Calculated properties

At the DFT-PBEsol level, (La, Ta) co-doped monoclinic HfO2 (P21/c) with 3.12% La and 3.12% Ta on the cation sites (unstressed, disorder represented by a single Hf30LaTaO64 quasirandom cell) (remark: not checked against measurements) shows a calculated band gap (counting any defect levels) of 3.6 eV.

According to transition-state theory with Eckart tunneling on PBE0-D3(BJ)//ωB97X-D3(BJ), the addition WOF4(g) + HI(g) → W(OH)F4I(g) (remark: not checked against measurements; may be far slower at low pressure) has a log10 of the high-pressure-limit rate constant (cm³ molecule⁻¹ s⁻¹) at 100 °C of -24.9, a log10 of the high-pressure-limit rate constant (cm³ molecule⁻¹ s⁻¹) at 200 °C of -22.5, a log10 of the high-pressure-limit rate constant (cm³ molecule⁻¹ s⁻¹) at 300 °C of -20.8 and a log10 of the high-pressure-limit rate constant (cm³ molecule⁻¹ s⁻¹) at 400 °C of -19.6.

At the ωB97X-D3(BJ) level, gaseous CI3 (name: triiodomethyl radical) shows a zero-point energy of 0.129 eV.

At the ωB97M-V//ωB97X-D3(BJ) level, the gas-phase dissociative electron attachment e⁻ + CuH(acac) → Cu(acac)⁻ + H (acac: acetylacetonato) (remark: not checked against measurements; the double hybrid and the other functionals disagree) shows a thermochemical threshold at 0 K of 1.57 eV.

According to RPBE on r2SCAN+rVV10 geometries, a wurtzite AlN(0001) film sandwiched between two Al(111) electrodes under short-circuit boundary conditions (single-domain film of 6 cation layers, abrupt interfaces, fcc-Al coherently strained to the film) (remark: the same calculation in HSE06 missed its lab check; the film is so thin that its interfaces distort its middle; an electrode reconstructed) has a Φn (P pointing away from the interface) of 1.92 eV, an electron SBH at the interface on the head side of the polarization vector of 2.01 eV, a hole SBH at the interface on the tail side of the polarization vector of 2.42 eV and a hole barrier Φh at the interface with positive bound polarization charge of 2.33 eV.

At the LAK + Landauer transport level, Zn substituting for Al at the Σ5 (310)[001] symmetric tilt grain boundary in CsCl-type NiAl (3.86 solute atoms per nm²) (remark: the same calculation in r2SCAN missed its lab check on pure metals' clean boundaries; may not be converged) shows a RA_doped − RA_clean of -0.046 fΩ m², a specific resistance of 0.549 fΩ m², a ⟨R⟩, average electron reflection probability of 35.4 % and an area-normalised Landauer conductance, G/A of 0.6447 ×10¹⁵ S/m².

At the HSE06 on r2SCAN+rVV10 geometries level, Gd-doped polar orthorhombic HfO2 (Pca2₁) with Gd on 6.25% of cation sites and charge-compensating vacancies on 1.56% of O sites ((111)-oriented film at -2% biaxial strain, single Hf30Gd2O63 special quasirandom structure) (remark: not checked against measurements; 4f levels left out) shows a calculated band gap (counting any defect levels) of 4.8 eV.

According to ωB97M-V//ωB97X-D3(BJ), gaseous IrClBr2 (name: dibromochloroiridium) (remark: a ground state's spin is unsure) has an Ir 5d contribution to the orbital occupied by the extra electron at the optimized anion geometry of 68 %, a Br 4p contribution to the orbital occupied by the extra electron at the optimized anion geometry of 19 %, a Cl 3p contribution to the orbital occupied by the extra electron at the optimized anion geometry of 10 % and an RMS radius of the excess-electron orbital in the relaxed anion of 1.8 angstrom.